Simulation summary

At the r²SCAN level, As on La's site in hexagonal La2O3 (P-3m1) shows a shortest As–O bond length, q = +2 of 1.70 angstrom, an As displacement from the ideal lattice site, charge state +2 of 0.71 angstrom, a shortest As–O bond length, q = 0 of 1.82 angstrom and an As displacement from the ideal lattice site, charge state 0 of 0.03 angstrom.
According to HSE06, As on Li's site in ferroelectric LiNbO3 (R3c) (remark: this charge state isn't settled) has a shortest As–O bond length, q = +4 of 1.82 angstrom, an As displacement from the ideal lattice site, charge state +4 of 0.21 angstrom, a shortest As–O bond length, q = +2 of 1.88 angstrom and an As displacement from the ideal lattice site, charge state +2 of 0.22 angstrom.
According to r²SCAN, As<sub>Mg</sub> in magnesium oxide has a shortest As–O bond length, q = +3 of 1.86 angstrom, an As displacement from the ideal lattice site, charge state +3 of 0.01 angstrom, a shortest As–O bond length, q = -1 of 2.08 angstrom, an As displacement from the ideal lattice site, charge state -1 of 0.62 angstrom, a shortest As–O bond length, q = -2 of 2.05 angstrom and an As displacement from the ideal lattice site, charge state -2 of 0.73 angstrom.
At the r²SCAN level, As<sub>O</sub> in baddeleyite-type hafnium oxide (on the 4e site with 3 Hf + 1 O neighbours at a mean 2.19 Å) shows a shortest As–O bond length, q = +1 of 2.01 angstrom, an As displacement from the ideal lattice site, charge state +1 of 1.31 angstrom, a shortest As–Hf bond length, q = -1 of 2.43 angstrom and an As displacement from the ideal lattice site, charge state -1 of 0.93 angstrom.
At the r²SCAN level, As<sub>Ti</sub> in tetragonal perovskite barium titanate (remark: the perfect host is probably unstable at 0 K) shows a shortest As–O bond length, q = +1 of 1.77 angstrom, an As displacement from the ideal lattice site, charge state +1 of 0.03 angstrom, a shortest As–O bond length, q = -1 of 1.80 angstrom and an As displacement from the ideal lattice site, charge state -1 of 0.18 angstrom.
According to r²SCAN, As<sub>Cu</sub> in cuprous oxide (No. 224) (remark: this charge state isn't settled) has a shortest As–O bond length, q = +2 of 2.03 angstrom and an As displacement from the ideal lattice site, charge state +2 of 0.03 angstrom.
According to r²SCAN, As<sub>i</sub> in cubic yttrium oxide (No. 206) has a shortest As–O bond length, q = +5 of 1.87 angstrom, a shortest As–O bond length, q = +3 of 1.81 angstrom, a shortest As–O bond length, q = -1 of 1.98 angstrom and a shortest As–Y bond length, q = -3 of 2.52 angstrom.
According to HSE06, As<sub>i</sub> in alpha-gallium oxide (No. 167) (remark: the guest may have taken a host atom's site) has a shortest As–O bond length, q = +5 of 1.77 angstrom.
According to r²SCAN, As<sub>O</sub> in zircon-type hafnium silicate has a shortest As–O bond length, q = +5 of 1.71 angstrom, an As displacement from the ideal lattice site, charge state +5 of 1.39 angstrom, a shortest As–O bond length, q = +3 of 1.86 angstrom, an As displacement from the ideal lattice site, charge state +3 of 1.15 angstrom, a shortest As–O bond length, q = +2 of 1.89 angstrom and an As displacement from the ideal lattice site, charge state +2 of 0.93 angstrom.
According to DD-RSH-CAM, As<sub>Ta</sub> in ferroelectric lithium tantalate (No. 161) (remark: this charge state isn't settled) has a shortest As–O bond length, q = +2 of 1.75 angstrom and an As displacement from the ideal lattice site, charge state +2 of 0.31 angstrom.
According to HSE06, As<sub>Zn</sub> in indium gallium zinc oxide (No. 160) (remark: this charge state isn't settled) has a shortest As–O bond length, q = +3 of 1.70 angstrom, an As displacement from the ideal lattice site, charge state +3 of 0.09 angstrom, a shortest As–O bond length, q = +1 of 1.83 angstrom and an As displacement from the ideal lattice site, charge state +1 of 0.08 angstrom.
At the HSE06 level, As<sub>Be</sub> in bromellite (beryllium oxide) shows a shortest As–O bond length, q = -1 of 1.98 angstrom, an As displacement from the ideal lattice site, charge state -1 of 0.39 angstrom, a shortest As–O bond length, q = -3 of 1.96 angstrom, an As displacement from the ideal lattice site, charge state -3 of 0.77 angstrom, a shortest As–Be bond length, q = -5 of 2.16 angstrom and an As displacement from the ideal lattice site, charge state -5 of 0.35 angstrom.
According to DD-RSH-CAM, As<sub>O</sub> in α-tellurium dioxide has a shortest As–O bond length, q = +3 of 1.75 angstrom, an As displacement from the ideal lattice site, charge state +3 of 1.03 angstrom, a shortest As–Te bond length, q = -1 of 2.48 angstrom and an As displacement from the ideal lattice site, charge state -1 of 0.65 angstrom.
At the DD-RSH-CAM level, As<sub>O</sub> in HZO (No. 4) (an ordered alloy, on the 2a site with 2 Zr + 1 Hf + 1 O neighbours at a mean 2.21 Å) shows a shortest As–O bond length, q = +1 of 1.87 angstrom, an As displacement from the ideal lattice site, charge state +1 of 0.74 angstrom, a shortest As–Zr bond length, q = -1 of 2.43 angstrom and an As displacement from the ideal lattice site, charge state -1 of 0.62 angstrom.
According to r²SCAN, As on O's site in wurtzite ZnO (P63mc) has a shortest As–O bond length, q = +3 of 1.83 angstrom, an As displacement from the ideal lattice site, charge state +3 of 1.31 angstrom, a shortest As–Zn bond length, q = +1 of 2.32 angstrom, an As displacement from the ideal lattice site, charge state +1 of 0.10 angstrom, a shortest As–Zn bond length, q = 0 of 2.28 angstrom and an As displacement from the ideal lattice site, charge state 0 of 0.08 angstrom.